Calculations on Ga₅SeS₄ in Immm with HSE06 yield a mean atomic volume of 18.4 A^3/atom.
With PET-OMat-S (machine-learned potential), we obtain for Mg2Cd3S4Se in I-4m2 an enthalpy of formation of -0.92 eV/atom.